Computed values

Task: estimate the PBEsol + Boltzmann transport with a constant mean free path result for tetragonal Nb5Ge3 (relaxed using the r2SCAN functional) (remark: not checked against measurements).
Answer: orbital magnetoresistance with the field perpendicular to the current (three-axis average, field × mean free path = 100 T nm) 4.2 %, orbital magnetoresistance with the field perpendicular to the current (three-axis average, field × mean free path = 1000 T nm) 67 %, longitudinal orbital magnetoresistance Δρ/ρ at Bℓ = 100 T nm, averaged over three axes 1.5 % and longitudinal orbital magnetoresistance Δρ/ρ at Bℓ = 1000 T nm, averaged over three axes 23 %

Q: What does r²SCAN + Boltzmann transport with a constant mean free path give for NaCl-type SnP (relaxed using the r2SCAN functional) (remark: not checked against measurements)?
A: The orbital magnetoresistance with the field perpendicular to the current (three-axis average, field × mean free path = 100 T nm) is 0.18 %, the orbital magnetoresistance with the field perpendicular to the current (three-axis average, field × mean free path = 1000 T nm) is 7.8 %, the longitudinal orbital magnetoresistance Δρ/ρ at Bℓ = 100 T nm, averaged over three axes is 0.047 % and the longitudinal orbital magnetoresistance Δρ/ρ at Bℓ = 1000 T nm, averaged over three axes is 2.9 %.

Q: What does HSE06 + Boltzmann transport with a constant mean free path give for ordered ZrSb0.5P0.5 (space group #194) (relaxed using the r2SCAN functional) (remark: not checked against measurements)?
A: The orbital magnetoresistance with the field perpendicular to the current (three-axis average, field × mean free path = 100 T nm) is 4.7 %, the orbital magnetoresistance with the field perpendicular to the current (three-axis average, field × mean free path = 1000 T nm) is 120 %, the longitudinal orbital magnetoresistance Δρ/ρ at Bℓ = 100 T nm, averaged over three axes is 2.8 % and the longitudinal orbital magnetoresistance Δρ/ρ at Bℓ = 1000 T nm, averaged over three axes is 34 %.

Task: estimate the HSE06 + Boltzmann transport with a constant mean free path result for Sr2Pt2In (space group C2/c) (r2SCAN structure, axes b < c < a) (remark: not checked against measurements).
Answer: orbital magnetoresistance with the field perpendicular to the current (three-axis average, field × mean free path = 100 T nm) 3.2 %, orbital magnetoresistance with the field perpendicular to the current (three-axis average, field × mean free path = 1000 T nm) 66 %, longitudinal orbital magnetoresistance Δρ/ρ at Bℓ = 100 T nm, averaged over three axes 1.5 % and longitudinal orbital magnetoresistance Δρ/ρ at Bℓ = 1000 T nm, averaged over three axes 31 %

Q: What does r²SCAN + Boltzmann transport with a constant mean free path give for ZrGeTe (space group #129) (relaxed using the r2SCAN functional) (remark: not checked against measurements)?
A: The orbital magnetoresistance with the field perpendicular to the current (three-axis average, field × mean free path = 100 T nm) is 3.8 %, the orbital magnetoresistance with the field perpendicular to the current (three-axis average, field × mean free path = 1000 T nm) is 120 %, the longitudinal orbital magnetoresistance Δρ/ρ at Bℓ = 100 T nm, averaged over three axes is 2.9 % and the longitudinal orbital magnetoresistance Δρ/ρ at Bℓ = 1000 T nm, averaged over three axes is 56 %.

Task: estimate the HSE06 + Boltzmann transport with a constant mean free path result for tantalum nickel telluride (TaNi2Te2) (space group #62) (r2SCAN-optimized geometry with lattice parameters b < a < c) (remark: not checked against measurements; without dispersion, so weakly bound layers or chains may lie too far apart).
Answer: orbital magnetoresistance with the field perpendicular to the current (three-axis average, field × mean free path = 100 T nm) 1.0 %, orbital magnetoresistance with the field perpendicular to the current (three-axis average, field × mean free path = 1000 T nm) 36 %, longitudinal orbital magnetoresistance Δρ/ρ at Bℓ = 100 T nm, averaged over three axes 1.1 % and longitudinal orbital magnetoresistance Δρ/ρ at Bℓ = 1000 T nm, averaged over three axes 13 %

Q: What does r²SCAN + Boltzmann transport with a constant mean free path give for zirconium iridium silicide (ZrIrSi) (space group #62) (r2SCAN-optimized geometry with lattice parameters b < a < c) (remark: not checked against measurements)?
A: The orbital magnetoresistance with the field perpendicular to the current (three-axis average, field × mean free path = 100 T nm) is 1.1 %, the orbital magnetoresistance with the field perpendicular to the current (three-axis average, field × mean free path = 1000 T nm) is 34 %, the longitudinal orbital magnetoresistance Δρ/ρ at Bℓ = 100 T nm, averaged over three axes is 0.77 % and the longitudinal orbital magnetoresistance Δρ/ρ at Bℓ = 1000 T nm, averaged over three axes is 18 %.

Task: estimate the PBEsol + Boltzmann transport with a constant mean free path result for fcc Pb (relaxed using the r2SCAN functional) (remark: not checked against measurements).
Answer: orbital magnetoresistance with the field perpendicular to the current (three-axis average, field × mean free path = 100 T nm) 0.28 %, orbital magnetoresistance with the field perpendicular to the current (three-axis average, field × mean free path = 1000 T nm) 16 %, longitudinal orbital magnetoresistance Δρ/ρ at Bℓ = 100 T nm, averaged over three axes 0.18 % and longitudinal orbital magnetoresistance Δρ/ρ at Bℓ = 1000 T nm, averaged over three axes 11 %

Q: What does LAK + Boltzmann transport with a constant mean free path give for intermetallic CaGa4 (space group #139) (relaxed using the r2SCAN functional) (remark: not checked against measurements)?
A: The orbital magnetoresistance with the field perpendicular to the current (three-axis average, field × mean free path = 100 T nm) is 3.9 %, the orbital magnetoresistance with the field perpendicular to the current (three-axis average, field × mean free path = 1000 T nm) is 69 %, the longitudinal orbital magnetoresistance Δρ/ρ at Bℓ = 100 T nm, averaged over three axes is 2.4 % and the longitudinal orbital magnetoresistance Δρ/ρ at Bℓ = 1000 T nm, averaged over three axes is 30 %.

Q: What does r²SCAN + Boltzmann transport with a constant mean free path give for Zr2NiP2 (space group P63/mmc) (r2SCAN structure) (remark: not checked against measurements)?
A: The orbital magnetoresistance with the field perpendicular to the current (three-axis average, field × mean free path = 100 T nm) is 2.9 %, the orbital magnetoresistance with the field perpendicular to the current (three-axis average, field × mean free path = 1000 T nm) is 80 %, the longitudinal orbital magnetoresistance Δρ/ρ at Bℓ = 100 T nm, averaged over three axes is 1.2 % and the longitudinal orbital magnetoresistance Δρ/ρ at Bℓ = 1000 T nm, averaged over three axes is 14 %.

Task: estimate the r²SCAN + SOC + Boltzmann transport with a constant mean free path result for zirconium palladium antimonide (ZrPdSb) (space group #62) (r2SCAN-optimized geometry with lattice parameters b < a < c) (remark: not checked against measurements).
Answer: orbital magnetoresistance with the field perpendicular to the current (three-axis average, field × mean free path = 100 T nm) 4.4 %, orbital magnetoresistance with the field perpendicular to the current (three-axis average, field × mean free path = 1000 T nm) 85 %, longitudinal orbital magnetoresistance Δρ/ρ at Bℓ = 100 T nm, averaged over three axes 1.6 % and longitudinal orbital magnetoresistance Δρ/ρ at Bℓ = 1000 T nm, averaged over three axes 26 %

Task: estimate the r²SCAN + SOC + Boltzmann transport with a constant mean free path result for Lu5Tl3 (space group P63/mcm) (r2SCAN structure) (remark: not checked against measurements).
Answer: orbital magnetoresistance with the field perpendicular to the current (three-axis average, field × mean free path = 100 T nm) 3.4 %, orbital magnetoresistance with the field perpendicular to the current (three-axis average, field × mean free path = 1000 T nm) 96 %, longitudinal orbital magnetoresistance Δρ/ρ at Bℓ = 100 T nm, averaged over three axes 1.4 % and longitudinal orbital magnetoresistance Δρ/ρ at Bℓ = 1000 T nm, averaged over three axes 26 %

Task: estimate the LAK + Boltzmann transport with a constant mean free path result for intermetallic LiPdIn2 (space group #225) (relaxed using the r2SCAN functional) (remark: not checked against measurements).
Answer: orbital magnetoresistance with the field perpendicular to the current (three-axis average, field × mean free path = 100 T nm) 0.57 %, orbital magnetoresistance with the field perpendicular to the current (three-axis average, field × mean free path = 1000 T nm) 20 %, longitudinal orbital magnetoresistance Δρ/ρ at Bℓ = 100 T nm, averaged over three axes 0.42 % and longitudinal orbital magnetoresistance Δρ/ρ at Bℓ = 1000 T nm, averaged over three axes 16 %

Q: What does r²SCAN + SOC + Boltzmann transport with a constant mean free path give for B2 ReTi (relaxed using the r2SCAN functional) (remark: not checked against measurements)?
A: The orbital magnetoresistance with the field perpendicular to the current (three-axis average, field × mean free path = 100 T nm) is 0.17 %, the orbital magnetoresistance with the field perpendicular to the current (three-axis average, field × mean free path = 1000 T nm) is 9.1 %, the longitudinal orbital magnetoresistance Δρ/ρ at Bℓ = 100 T nm, averaged over three axes is 0.023 % and the longitudinal orbital magnetoresistance Δρ/ρ at Bℓ = 1000 T nm, averaged over three axes is 0.84 %.

Q: What does PBEsol + Boltzmann transport with a constant mean free path give for tantalum nickel arsenide (TaNiAs) (space group #62) (r2SCAN-optimized geometry with lattice parameters b < a < c) (remark: not checked against measurements)?
A: The orbital magnetoresistance with the field perpendicular to the current (three-axis average, field × mean free path = 100 T nm) is 8.1 %, the orbital magnetoresistance with the field perpendicular to the current (three-axis average, field × mean free path = 1000 T nm) is 210 %, the longitudinal orbital magnetoresistance Δρ/ρ at Bℓ = 100 T nm, averaged over three axes is 4.2 % and the longitudinal orbital magnetoresistance Δρ/ρ at Bℓ = 1000 T nm, averaged over three axes is 51 %.

Q: What does LAK + Boltzmann transport with a constant mean free path give for intermetallic SrZn5 (space group #62) (r²SCAN geometry, b < c < a setting) (remark: not checked against measurements)?
A: The orbital magnetoresistance with the field perpendicular to the current (three-axis average, field × mean free path = 100 T nm) is 5.6 %, the orbital magnetoresistance with the field perpendicular to the current (three-axis average, field × mean free path = 1000 T nm) is 94 %, the longitudinal orbital magnetoresistance Δρ/ρ at Bℓ = 100 T nm, averaged over three axes is 3.1 % and the longitudinal orbital magnetoresistance Δρ/ρ at Bℓ = 1000 T nm, averaged over three axes is 38 %.

Task: estimate the LAK + Boltzmann transport with a constant mean free path result for SrPdGa3 (space group Cmcm) (r2SCAN structure, axes c < a < b) (remark: not checked against measurements).
Answer: orbital magnetoresistance with the field perpendicular to the current (three-axis average, field × mean free path = 100 T nm) 2.6 %, orbital magnetoresistance with the field perpendicular to the current (three-axis average, field × mean free path = 1000 T nm) 50 %, longitudinal orbital magnetoresistance Δρ/ρ at Bℓ = 100 T nm, averaged over three axes 1.4 % and longitudinal orbital magnetoresistance Δρ/ρ at Bℓ = 1000 T nm, averaged over three axes 23 %

Q: What does LAK + Boltzmann transport with a constant mean free path give for Ti2C (space group Fd-3m) (r2SCAN structure) (remark: not checked against measurements)?
A: The orbital magnetoresistance with the field perpendicular to the current (three-axis average, field × mean free path = 100 T nm) is 2.2 %, the orbital magnetoresistance with the field perpendicular to the current (three-axis average, field × mean free path = 1000 T nm) is 46 %, the longitudinal orbital magnetoresistance Δρ/ρ at Bℓ = 100 T nm, averaged over three axes is 0.65 % and the longitudinal orbital magnetoresistance Δρ/ρ at Bℓ = 1000 T nm, averaged over three axes is 8.7 %.

Q: What does HSE06 + Boltzmann transport with a constant mean free path give for intermetallic CaRhIn4 (space group #51) (r²SCAN geometry, b < c < a setting) (remark: not checked against measurements)?
A: The orbital magnetoresistance with the field perpendicular to the current (three-axis average, field × mean free path = 100 T nm) is 1.3 %, the orbital magnetoresistance with the field perpendicular to the current (three-axis average, field × mean free path = 1000 T nm) is 38 %, the longitudinal orbital magnetoresistance Δρ/ρ at Bℓ = 100 T nm, averaged over three axes is 0.49 % and the longitudinal orbital magnetoresistance Δρ/ρ at Bℓ = 1000 T nm, averaged over three axes is 9.6 %.

Q: What does LAK + Boltzmann transport with a constant mean free path give for intermetallic Sc2Pt (space group #62) (r2SCAN-optimized geometry with lattice parameters b < a < c) (remark: not checked against measurements)?
A: The orbital magnetoresistance with the field perpendicular to the current (three-axis average, field × mean free path = 100 T nm) is 3.1 %, the orbital magnetoresistance with the field perpendicular to the current (three-axis average, field × mean free path = 1000 T nm) is 70 %, the longitudinal orbital magnetoresistance Δρ/ρ at Bℓ = 100 T nm, averaged over three axes is 1.3 % and the longitudinal orbital magnetoresistance Δρ/ρ at Bℓ = 1000 T nm, averaged over three axes is 20 %.

Task: estimate the HSE06 + Boltzmann transport with a constant mean free path result for palladium sulfide (Pd3S) (space group #63) (r²SCAN geometry, b < c < a setting) (remark: not checked against measurements).
Answer: orbital magnetoresistance with the field perpendicular to the current (three-axis average, field × mean free path = 100 T nm) 3.6 %, orbital magnetoresistance with the field perpendicular to the current (three-axis average, field × mean free path = 1000 T nm) 68 %, longitudinal orbital magnetoresistance Δρ/ρ at Bℓ = 100 T nm, averaged over three axes 1.7 % and longitudinal orbital magnetoresistance Δρ/ρ at Bℓ = 1000 T nm, averaged over three axes 28 %

Q: What does LAK + Boltzmann transport with a constant mean free path give for Heusler InAg2Li (relaxed using the r2SCAN functional) (remark: not checked against measurements)?
A: The orbital magnetoresistance with the field perpendicular to the current (three-axis average, field × mean free path = 100 T nm) is 0.86 %, the orbital magnetoresistance with the field perpendicular to the current (three-axis average, field × mean free path = 1000 T nm) is 20 %, the longitudinal orbital magnetoresistance Δρ/ρ at Bℓ = 100 T nm, averaged over three axes is 0.29 % and the longitudinal orbital magnetoresistance Δρ/ρ at Bℓ = 1000 T nm, averaged over three axes is 9.3 %.

Q: What does PBEsol + Boltzmann transport with a constant mean free path give for LaAg3Al2 (space group P6/mmm) (r2SCAN structure) (remark: not checked against measurements)?
A: The orbital magnetoresistance with the field perpendicular to the current (three-axis average, field × mean free path = 100 T nm) is 1.9 %, the orbital magnetoresistance with the field perpendicular to the current (three-axis average, field × mean free path = 1000 T nm) is 50 %, the longitudinal orbital magnetoresistance Δρ/ρ at Bℓ = 100 T nm, averaged over three axes is 0.90 % and the longitudinal orbital magnetoresistance Δρ/ρ at Bℓ = 1000 T nm, averaged over three axes is 18 %.

Q: What does r²SCAN + Boltzmann transport with a constant mean free path give for MnP-type MoAs (space group Pnma) (r2SCAN structure, axes b < a < c) (remark: not checked against measurements)?
A: The orbital magnetoresistance with the field perpendicular to the current (three-axis average, field × mean free path = 100 T nm) is 1.2 %, the orbital magnetoresistance with the field perpendicular to the current (three-axis average, field × mean free path = 1000 T nm) is 29 %, the longitudinal orbital magnetoresistance Δρ/ρ at Bℓ = 100 T nm, averaged over three axes is 0.66 % and the longitudinal orbital magnetoresistance Δρ/ρ at Bℓ = 1000 T nm, averaged over three axes is 11 %.